Calculated properties

Calculations on a Ga atom (bonded to 4 O; 2.52 Å from the defect) at an O vacancy (charge +2; the missing O was bonded to 2 Ga and 1 Zn; nearest metals Ga at 2.3 Å, Ga at 2.5 Å, Ga at 2.6 Å, Zn at 3.1 Å and Ga at 3.4 Å) in amorphous Ga-Zn oxide (Ga:Zn = 2:1) with r2SCAN (remark: such values missed their lab check; a learned potential made the glass) yield a ⁷¹Ga quadrupole coupling constant (C_Q) of -11.3 MHz and a quadrupolar asymmetry of 0.80.
Calculations on a Ga atom (with a share of the trapped electrons; neighbours O at 1.85, 1.87 and 1.96 Å; nearest metal Zn at 2.64 Å; 1.7 Å from the defect) at an O vacancy (charge 0; the missing O was bonded to 2 Ga and 1 Zn; nearest metals Zn at 1.6 Å, Ga at 1.7 Å, Ga at 1.7 Å, Ga at 3.2 Å and Ga at 3.7 Å) in amorphous Ga-Zn oxide (Ga:Zn = 5:1) with LAK on r²SCAN geometries (remark: such values missed their lab check; a learned potential made the glass) yield a ⁷¹Ga quadrupole coupling constant (C_Q) of 16.7 MHz and a quadrupolar asymmetry of 0.19.
With HSE06 on r²SCAN geometries, we obtain for a Ga atom (with a share of the trapped electrons; neighbours O at 1.91, 1.94 and 1.95 Å; nearest metal In at 2.72 Å; 3.99 Å from the defect) at an O vacancy holding one H (charge -1; as H on metal; the missing O was bonded to 2 In and 1 Ga; nearest metals Ga at 1.9 Å, In at 2.1 Å, In at 2.3 Å, In at 3.2 Å and Ga at 3.3 Å) in amorphous In-Ga oxide (In:Ga = 2:1) (remark: such values missed their lab check; a learned potential made the glass; metals trap two of the electrons, and in HSE06 such forms are almost never as stable as charge +1) a ⁷¹Ga quadrupole coupling constant (C_Q) of -20.2 MHz and a quadrupolar asymmetry of 0.81.
Calculations on a Ga atom (bonded to 4 O at 1.82 to 1.87 Å) in non-crystalline Ga-Zn oxide of metal composition Ga:Zn = 1:1 (quenched, defect-free, sample ID 4) with r2SCAN (remark: such values missed their lab check; a learned potential made the glass) yield a ⁷¹Ga quadrupole coupling constant (C_Q) of -13.5 MHz and a quadrupolar asymmetry of 0.26.
With r2SCAN, we obtain for a Ga atom (bonded to 5 O; 3.42 Å from the defect) at an O vacancy holding one H (charge -1; as H on metal; the missing O was bonded to 3 Ga; nearest metals Ga at 1.4 Å, Ga at 1.5 Å, Ga at 2.6 Å, Ga at 2.8 Å and Ga at 3.4 Å) in amorphous form of Ga<sub>2</sub>O<sub>3</sub> (remark: such values missed their lab check; a learned potential made the glass; the structure isn't a minimum in HSE06; metals trap two of the electrons) a ⁷¹Ga quadrupole coupling constant (C_Q) of -9.1 MHz and a quadrupolar asymmetry of 0.54.
With r2SCAN, we obtain for a Ga atom (bonded to 4 O at 1.82 to 1.92 Å) in amorphous mixed oxide of indium, gallium and zinc in the atomic proportions 1:4:1 (quenched, defect-free, sample ID 7) (remark: such values missed their lab check; a learned potential made the glass) a ⁷¹Ga quadrupole coupling constant (C_Q) of 15.7 MHz and a quadrupolar asymmetry of 0.62.
With r2SCAN, we obtain for a Ga atom (bonded to 4 O at 1.81 to 1.89 Å) (the highest in coupling of 3 such) in amorphous mixed oxide of indium, gallium and zinc in the atomic proportions 2:3:1 (quenched, defect-free, sample ID 4) (remark: such values missed their lab check; a learned potential made the glass) a ⁷¹Ga quadrupole coupling constant (C_Q) of -13.2 MHz and a quadrupolar asymmetry of 0.39.
Calculations on a Ga atom (bonded to 4 O; 3.70 Å from the defect) at an O vacancy (charge 0; the missing O was bonded to 3 Zn; nearest metals Zn at 1.6 Å, Zn at 1.7 Å, Zn at 2.1 Å, Zn at 3.0 Å and Zn at 3.0 Å) in amorphous In-Ga-Zn oxide (In:Ga:Zn = 1:1:4) with HSE06 on r²SCAN geometries (remark: such values missed their lab check; a learned potential made the glass) yield a ⁷¹Ga quadrupole coupling constant (C_Q) of -15.0 MHz.
Calculations on a Ga atom (bonded to 4 O at 1.82 to 1.93 Å) in amorphous In-Ga oxide (In:Ga = 1:5) (defect-free, quenched sample 5) with r2SCAN (remark: such values missed their lab check; a learned potential made the glass) yield a ⁷¹Ga quadrupole coupling constant (C_Q) of -18.7 MHz and a quadrupolar asymmetry of 0.19.
Calculations on a Ga atom (bonded to 5 O; 3.46 Å from the defect) at an O vacancy holding two H (charge +2; as one H on metal and a hydroxyl; the missing O was bonded to 2 In and 1 Ga; nearest metals Ga at 1.9 Å, In at 2.3 Å, In at 2.4 Å, In at 3.4 Å and Ga at 3.5 Å) in non-crystalline In-Ga oxide of metal composition In:Ga = 1:2 with LAK on r²SCAN geometries (remark: such values missed their lab check; a learned potential made the glass; includes a lasting rearrangement of the glass) yield a ⁷¹Ga quadrupole coupling constant (C_Q) of 14.7 MHz.
Calculations on a Ga atom (bonded to 4 O at 1.82 to 1.91 Å) (the 3rd highest in coupling of 3 such) in non-crystalline In-Ga oxide of metal composition In:Ga = 1:1 (quenched, defect-free, sample ID 6) with HSE06 on r²SCAN geometries (remark: such values missed their lab check; a learned potential made the glass) yield a ⁷¹Ga quadrupole coupling constant (C_Q) of -12.4 MHz.
With LAK on r²SCAN geometries, we obtain for a Ga atom (bonded to 5 O; 3.41 Å from the defect) at an O vacancy (charge +2; the missing O was bonded to 1 In and 2 Ga; nearest metals In at 1.9 Å, Ga at 2.2 Å, Ga at 2.7 Å, Ga at 3.4 Å and Ga at 3.5 Å) in amorphous mixed oxide of indium, gallium and zinc in the atomic proportions 3:2:1 (remark: such values missed their lab check; a learned potential made the glass; includes a lasting rearrangement of the glass) a ⁷¹Ga quadrupole coupling constant (C_Q) of -19.3 MHz.